DFT results

HSE predicts that NbVW2 (P4/mmm) (remark: without LO-TO splitting) has a highest optical phonon frequency at Γ of 332 cm^-1.
r²SCAN+D4+SOC predicts that Cu2ZnSiS2Te2 (C2) (+0.75% biaxial strain in the (001) plane) has a total energy per atom referenced to zero strain of 0.821 meV per atom and a mean in-plane stress σ_∥ (positive = tensile) of 0.807 GPa.
GGA-PBEsol predicts that Ca3GeO5 (P-43m, #215) has an E_form of -2.62 eV atom⁻¹.
HSE gives K2PtS2 (Immm) (+2% biaxial strain in the (010) plane) a calculated minimum direct energy gap of 3.017 eV.
r²SCAN+SOC gives Al4AsGa2Sb5 (P3m1, #156) a CBM effective mass of 0.09 m₀.
r²SCAN predicts that cesium lead thallium chloride (CsPbTlCl6) (P312, #149) has a unit-cell parameter a of 7.256 Å, a lattice parameter c of 7.522 Å, a density of 3.665 g/cc, a mean nearest-neighbour distance of 2.748 Å, a distance from lead to the closest atom in its first coordination shell of 2.901 Å and a first-shell Pb bond distance (max.) of 2.901 Å.
GGA-PBEsol gives La6N2O2SSe3 (Cm, #8) an E_form of -2.33 eV atom⁻¹.
r²SCAN gives PdAu2Zn2 (R-3m) (at 6 GPa) a DOS within ~0.2 eV of E_F of 0.205 states/eV per atom.
MACE-MPA-0 (machine-learned potential) predicts that CGaOSc (R-3m, #166) has a cell volume per atom of 12.0 Å3/atom.
HSE gives indium aluminum nitride (InAl3N4) (Pm, #6) a calculated E_gap of 3.38 eV.
rVV10 gives black P (Cmce) (-1.5% uniaxial strain along [100]) a DOS within ~0.2 eV of E_F of 0.025 states/eV per atom, a total energy per atom referenced to zero strain of 2.275 meV per atom and a uniaxial stress (tension positive) of -2.402 GPa.
r²SCAN gives AlInN5Sc2Y (Cm, #8) an average bond length from In to its 6 closest atoms of 2.327 Å and an average bond length from Al to its 6 closest atoms of 2.174 Å.